otherwise clean Ge(001)-2×1, reaction SiH2Cl* → SiHCl* + H* (decomposition of an adsorbed fragment; the group's H moves to a surface Ge atom that is bonded to its site, and its Si atom bonds to a surface Ge atom that is bonded to its site) at neighbouring atoms of two dimers in one row (Ge-SiH2Cl and Ge-Cl), 2.56 nm² cell by r2SCAN+rVV10 -> d(H–Ge) at the TS (bond formed) 1.60 Å, d(Si–Ge) at the TS (bond formed) 2.55 Å, transition-state interatomic distance of the Si–H bond broken in the reaction 2.20 Å, lower bound on the TS imaginary frequency 220 cm⁻¹
Ge(001) 2×1 surface without co-adsorbates, reaction PH2* → PH* + H* (decomposition of an adsorbed fragment; the group's H moves to a surface Ge atom that is three or more bonds from its site, and its P atom bonds to a surface Sn atom that is bonded to its site) at the two atoms of one dimer (Ge-PH2 and Sn-H), A = 2.56 nm² per surface cell by r2SCAN+rVV10 -> d(H–Ge) at the TS (bond formed) 1.86 Å, d(P–Sn) at the TS (bond formed) 2.93 Å, transition-state interatomic distance of the P–H bond broken in the reaction 1.88 Å, lower bound on the TS imaginary frequency 1021 cm⁻¹